RPBE at r²SCAN's lattice run on MgO, B_Mg center, q = +1, C3v finished: interatomic distance d_B–O from the defect B, averaged over 3 adjacent O atoms = 1.419 Å